Computed values

## HfCrN2 [P-3m1]
PET-OMat-S (machine-learned potential) results
shear modulus (Hill average): 122.8 GPa
Young's modulus (Hill average): 311.3 GPa
elastic constant C11: 371.1 GPa
elastic constant C12: 94.81 GPa
elastic constant C13: 159.4 GPa
elastic constant C33: 474.2 GPa

## Ga3AlP2SbAs [Pm], (2+2) SL
PET-OMat-S (machine-learned potential) results
shear modulus (Hill average): 38.18 GPa
Young's modulus (Hill average): 94.93 GPa
Poisson's ratio (Hill average): 0.243
Vickers hardness (empirical estimate): 5.766 GPa
longitudinal speed of sound in a polycrystal: 5.096 km/s
transverse speed of sound in a polycrystal: 2.969 km/s